Simulation summary

[PBEsol+DMFT] Ag2Pd6Pt (100) (C2/m, #12), film thickness 4.1 Å: max. long-lived d moment (PM state) = 0.116 μ_B, largest instantaneous d-electron local moment = 0.685 μ_B, QP mass enhancement = 1.139
[HSE] Ag3Bi3GaS8 (R-3m, #166), neutral silver self-interstitial, calculated in a cell of 30 atoms: D(E) averaged from about 0.4 eV below to about 0.4 eV above EF = 0.188 states/eV per atom
[LDA] GaN6Sc5 (010) (C2/m, #12), film thickness 9.4 Å: E_vac − E_VBM = 3.94 eV
[WC] CrGaB2O6 (R-3): maximum atom-resolved spin moment = 2.696 μ_B
[LDA] Cd3S4Se2Zn3 (C2, #5) (remark: doubtful: it includes the strain energy of another functional's geometry): ΔEf = -0.71 eV per atom
[HSE] ordered BaSe0.25Te0.75 (Pmmm, #47), neutral vacancy on the barium sublattice (site 1 of 3), calculated in a cell of 32 atoms: calculated widest DOS gap near the Fermi level EF = 2.072 eV, maximum atom-resolved spin moment = 0.267 μ_B
[r²SCAN] BiGaSnTe (R3m, #160), 2D form, 1L nanosheet (remark: doubtful: it includes the strain energy of another functional's geometry): ΔEf = -0.13 eV per atom
[rMS-RPBEl] HfSn2SiO8 (Immm) (remark: doubtful: it includes the strain energy of another functional's geometry): ΔEf = -2.10 eV per atom
[vdW-DF3-opt1] VRu2Zn (P4/mmm), Hf substituting for V, 12.5% Hf: D(E) averaged from about 0.4 eV below to about 0.4 eV above EF = 0.748 states/eV per atom
[SevenNet-0 (machine-learned potential)] Br6CrCs2Li (P-3m1, #164): B0 = 11 GPa
[GGA-PBEsol] As3Ga4InN2 (11-20) (R3m, #160), film thickness 3.7 Å: EA = 3.69 eV
[GGA-PBEsol] Ni14GaAl (P4/mmm), neutral Ni vacancy (site 5 of 5), 32-atom cell: D(E) averaged from about 0.4 eV below to about 0.4 eV above EF = 1.362 states/eV per atom, spin polarisation near the Fermi level = -38.85 %, total spin magnetic moment of the cell = 10.47 μ_B, maximum atom-resolved spin moment = 0.543 μ_B